Computed values

According to r2SCAN with half a core hole, an O atom (neighbours Ga at 1.81 Å (which has 5 O), Ga at 1.84 Å (4 O), Ga at 2.31 Å (6 O)) in amorphous In-Ga-O with In:Ga = 1:5 (defect-free, quenched sample 2, 1 eV broadening, energy scale calibrated to ZnO's measured peak) (remark: not checked against measurements; a learned potential made the glass) has a X-ray absorption cross section at the single peak of the oxygen K edge of 1.17 Mb.
At the transition-state theory on r2SCAN+rVV10 with PBEsol's prefactor level, an isolated ruthenium adatom on the (111) surface of platinum subjected to 3% tensile biaxial strain (remark: not checked against measurements; the slab's magnetism may be an artefact; the prefactor is assumed, and may be tenfold off) shows an atomic exchange rate per path, adatom with surface atom, at 25 °C of 0.016 s⁻¹, an atomic exchange rate per path, adatom with surface atom, at 100 °C of 13 s⁻¹, an atomic exchange rate per path, adatom with surface atom, at 250 °C of 26000 s⁻¹ and an atomic exchange rate per path, adatom with surface atom, at 400 °C of 1.8e+06 s⁻¹.